First-principles data

Compound	Space group	Case	Functional	Remark	Result
tetragonal Fe2NdSi2	I4/mmm, No. 139	-	TASK	-	theoretical E_gap 0.00 eV
zinc blende AsIn	-	point defect Mn(In), 6.25% Mn-doped	BEEF-vdW	doubtful: the moment doesn't fit the electron count, so bands are partly filled on this k-mesh	total spin moment ms of the cell 3.754 μB; largest single-site spin moment (m_max) 3.851 μB